Computed values

According to r2SCAN+rVV10, C$_8$H$_{15}$ClFNO$_4$ in No. 2 has a mean Bader charge (C) of 0.64 e, a mean Bader charge (H) of 0.15 e, a mean Bader charge (O) of -1.18 e, a mean Bader charge (N) of -1.15 e, a mean Bader charge (Cl) of -0.77 e and a mean Bader charge (F) of -0.68 e.

At the DFT (r2SCAN) level, IrNi$_2$B in No. 63 shows an interband ε2 (3 eV) of 11 and an interband ε2 (5 eV) of 7.3.

According to DFT (r2SCAN), BiRuAs in No. 14 has a unscreened plasma energy of free electrons of 2.55 eV, a least unscreened plasma energy over polarisations of 2.06 eV, a lowest plasmon of 18.70 eV, a sunlight absorbed by an opaque piece of 48 %, a daylight through a 10 nm film of 23 % and a width of hyperbolic range of 0.00 eV.

According to HSE06 + spin-orbit coupling, silver arsenate in No. 218 has a mean electron mass of 0.33 electron masses.